Y2GeSiO7 (Cm)
functional: HSE06
calculated band gap: 6.15 eV

SnGe3Si2N8 (Pm), uniaxial strain ε = +0.8% along [100]
functional: mBJ
conduction-band effective mass: 0.36 m0

VSSe, nanosheet, under an in-plane biaxial strain of +1%
functional: PBEsol
net spin moment: 0.11 μB per atom

SnCu4FeTb (Pnma)
functional: PBE
lattice parameter a: 8.202 angstrom
b-axis lattice constant: 5.151 angstrom
cell parameter along the c axis: 10.50 angstrom

willemite-II Si3N4 (I-43d)
functional: rev-vdW-DF2
G_Hill: 149.4 GPa
VRH-averaged elastic modulus E: 372.9 GPa
elastic modulus C11: 364.7 GPa
elastic modulus C12: 188.0 GPa
elastic modulus C44: 212.4 GPa
observed: Si3N4 (phase not stated): shear modulus 123 GPa, Young's modulus 304 GPa (300 K)

CdSn2Se3 (P-3m1)
functional: PET-OMAD-S (machine-learned potential)
bulk modulus K: 56 GPa

NbSSe, nanosheet, under an in-plane biaxial strain of +1%
functional: PBE
remark: doubtful
work function φ: 5.67 eV

SnSi2GeO8 (P-1)
functional: PBEsol
calculated smallest direct gap: 2.458 eV

W2ZnCdO8 (P2)
functional: CHGNet 0.3.0 (machine-learned potential)
remark: without LO-TO splitting
highest optical phonon frequency at Γ: 827 cm^-1

Mo6CoIr (Pm-3)
functional: r2SCAN
electronic density of states near the Fermi level (within about 0.2 eV): 0.971 states/eV per atom
degree of spin polarisation around EF: -13.76 %
maximum site-projected spin moment: 1.853 μB

ZnCu2O4 (I41/amd)
functional: r2SCAN
average volume per atom: 10.9 Å³ per atom

MgSc2O4 (R3m), at 5 GPa
functional: PBEsol
static k value: 18.0